Computed values

When sulfur substituting for phosphorus in SrCuP (P6₃/mmc) (1 in 8) is calculated with revPBE (remark: doubtful), the density of states N(E) averaged over approximately EF ± 0.4 eV is 0.216 states/eV per atom.

We ran PBEsol on tin substituting for aluminum (site 1 of 4) in Al₄HfZrC₅ (R3m) (1 in 12) and found that its density of states N(E) averaged over approximately EF ± 0.4 eV is 0.102 states/eV per atom.

When arsenic substituting for tellurium (next to 2 Mo and 1 Re) in MoReS₂Te₂ (Imm2) (25% As) is calculated with r2SCAN, the density of states N(E) averaged over approximately EF ± 0.4 eV is 0.288 states/eV per atom.

When Sn substituting for Ge (site 2 of 2) in Ge2PbC3 (P3m1) (1 in 8) is calculated with PBEsol, the density of states N(E) averaged over approximately EF ± 0.4 eV is 0.185 states/eV per atom.

We ran PBEsol on neutral antisite niobium on the germanium sublattice in A15 Nb₃Ge (Pm3̄n) (32-atom cell) (remark: doubtful: the average over energy may be far from the value at the Fermi level itself, and can even change the other way) and found that its density of states N(E) averaged over approximately EF ± 0.4 eV is 0.908 states/eV per atom.

When gold substituting for palladium in MnP-type PdSi (1 in 16) is calculated with rev-vdW-DF2, the density of states N(E) averaged over approximately EF ± 0.4 eV is 0.284 states/eV per atom.

When manganese substituting for tantalum in TaSiAs (P4/nmm) (1 in 8) is calculated with LDA, the density of states N(E) averaged over approximately EF ± 0.4 eV is 0.288 states/eV per atom, the spin polarization near the Fermi level is 4.47 %, the total spin moment per cell is 2.204 Bohr magnetons and the largest local spin magnetic moment μ_spin is 2.139 Bohr magnetons.

We ran LDA on ordered Al₃Si₀.₅Ge₀.₅ (P6̄m2) and found that its density of states N(E) averaged over approximately EF ± 0.4 eV is 0.435 states/eV per atom, its highest zone-center phonon frequency of the computed cell is 331.7 cm^-1 and its mixing enthalpy with respect to P63/mmc Al₃Ge and P63/mmc Al₃Si is 2.786 meV per atom.